Formula; Symmetry; Case; Functional; Result
Sc2AlY3N6; No. 10; -; r²SCAN; harmonic average of the effective mass of holes over crystal directions 0.397 m₀
TiCrC2; No. 166; -1.2% uniaxial strain along [0001]; GGA-PBEsol; lowest Γ-point phonon frequency excluding acoustic modes (imaginary reported as negative) 186.0 cm^-1
NaNiOF2; P-1; -; PBE+U; "unit-cell parameter a 7.606 angstrom; b 7.761 angstrom; lattice parameter c 9.992 angstrom"
GeTiO4; P21; on the lattice of GeSiO4; GGA-PBEsol; calculated Eg 3.81 eV